1. VSe2 (R3m): r2SCAN+rVV10 Bader volume averaged over V sites 9.9 Å^3, Bader volume averaged over Se sites 25.8 Å^3
2. Y5Rh2In4 (Pbam): r²SCAN Bader volume averaged over Y sites 17.0 Å^3, Bader volume averaged over Rh sites 26.3 Å^3, Bader volume averaged over In sites 31.7 Å^3
3. NaFe2(HPO4)(PO4) (P-1): r2SCAN+U Bader volume averaged over Na sites 9.0 Å^3, Bader volume averaged over Fe sites 12.2 Å^3, Bader volume averaged over H sites 1.4 Å^3, Bader volume averaged over P sites 2.8 Å^3, Bader volume averaged over O sites 16.9 Å^3
4. KHfS3 (C2/c): r2SCAN+rVV10 Bader volume averaged over K sites 21.4 Å^3, Bader volume averaged over Hf sites 12.5 Å^3, Bader volume averaged over S sites 31.4 Å^3
5. CaCuIn5 (P4/mmm): r²SCAN Bader volume averaged over Ca sites 14.2 Å^3, Bader volume averaged over Cu sites 16.9 Å^3, Bader volume averaged over In sites 26.8 Å^3
6. LiBC2O4F2·2H2O (P21/c): r2SCAN+rVV10 Bader volume averaged over Li sites 2.9 Å^3, Bader volume averaged over H sites 2.0 Å^3, Bader volume averaged over B sites 1.1 Å^3, Bader volume averaged over C sites 4.7 Å^3, Bader volume averaged over O sites 15.9 Å^3, Bader volume averaged over F sites 16.2 Å^3
7. ThSiH (Cmcm): r²SCAN Bader volume averaged over Th sites 21.8 Å^3, Bader volume averaged over Si sites 21.3 Å^3, Bader volume averaged over H sites 7.1 Å^3
8. AgRhO3 (Pmma): r²SCAN Bader volume averaged over Ag sites 15.7 Å^3, Bader volume averaged over Rh sites 10.9 Å^3, Bader volume averaged over O sites 10.5 Å^3
9. KPuBr6 (R-3): r2SCAN+U Bader volume averaged over K sites 23.8 Å^3, Bader volume averaged over Pu sites 18.2 Å^3, Bader volume averaged over Br sites 42.2 Å^3
10. Ca3Cu2Zn9 (Immm): r²SCAN Bader volume averaged over Ca sites 13.8 Å^3, Bader volume averaged over Cu sites 17.1 Å^3, Bader volume averaged over Zn sites 19.1 Å^3
11. SmSnF7 (P21/c): r²SCAN Bader volume averaged over Sm sites 14.5 Å^3, Bader volume averaged over Sn sites 9.2 Å^3, Bader volume averaged over F sites 15.4 Å^3
12. CoSbS (Pca21): r²SCAN Bader volume averaged over Co sites 11.5 Å^3, Bader volume averaged over Sb sites 20.1 Å^3, Bader volume averaged over S sites 18.2 Å^3
13. LaRh4Ga6 (P-6m2): r²SCAN Bader volume averaged over La sites 21.0 Å^3, Bader volume averaged over Rh sites 19.2 Å^3, Bader volume averaged over Ga sites 14.0 Å^3
14. KHf4CN4 (R-3m): r²SCAN Bader volume averaged over K sites 17.3 Å^3, Bader volume averaged over Hf sites 10.9 Å^3, Bader volume averaged over C sites 13.6 Å^3, Bader volume averaged over N sites 14.2 Å^3
15. Sr2Pd4Ge3Bi (P-4m2): r²SCAN Bader volume averaged over Sr sites 18.7 Å^3, Bader volume averaged over Pd sites 22.2 Å^3, Bader volume averaged over Ge sites 19.9 Å^3, Bader volume averaged over Bi sites 25.9 Å^3
16. Na3Sc2USe6 (C2/m): r²SCAN Bader volume averaged over Na sites 9.6 Å^3, Bader volume averaged over Sc sites 11.1 Å^3, Bader volume averaged over U sites 21.8 Å^3, Bader volume averaged over Se sites 36.8 Å^3
17. C12H17BO4S (P-1): r2SCAN+rVV10 Bader volume averaged over C sites 8.9 Å^3, Bader volume averaged over H sites 6.7 Å^3, Bader volume averaged over B sites 2.2 Å^3, Bader volume averaged over O sites 14.9 Å^3, Bader volume averaged over S sites 26.8 Å^3
18. Co2Cr3O12 (Pbcn): r2SCAN+U Bader volume averaged over Co sites 7.5 Å^3, Bader volume averaged over Cr sites 7.3 Å^3, Bader volume averaged over O sites 16.2 Å^3
19. Ca4PtGe3 (Pmm2): r²SCAN Bader volume averaged over Ca sites 15.2 Å^3, Bader volume averaged over Pt sites 36.6 Å^3, Bader volume averaged over Ge sites 33.3 Å^3
20. Ca4InSn3 (Pmm2): r²SCAN Bader volume averaged over Ca sites 16.3 Å^3, Bader volume averaged over In sites 43.5 Å^3, Bader volume averaged over Sn sites 45.3 Å^3
21. Ta5Al3C (P63/mcm): r²SCAN Bader volume averaged over Ta sites 17.1 Å^3, Bader volume averaged over Al sites 14.1 Å^3, Bader volume averaged over C sites 11.1 Å^3
22. CaHf2ZrN4 (Imma): r²SCAN Bader volume averaged over Ca sites 10.5 Å^3, Bader volume averaged over Hf sites 11.0 Å^3, Bader volume averaged over Zr sites 12.2 Å^3, Bader volume averaged over N sites 13.3 Å^3
23. BiMgO(AsO4) (P-1): r²SCAN Bader volume averaged over Bi sites 19.7 Å^3, Bader volume averaged over Mg sites 4.8 Å^3, Bader volume averaged over As sites 7.7 Å^3, Bader volume averaged over O sites 14.8 Å^3
24. AgMn3O8 (C2/m): r2SCAN+U Bader volume averaged over Ag sites 15.7 Å^3, Bader volume averaged over Mn sites 7.5 Å^3, Bader volume averaged over O sites 14.0 Å^3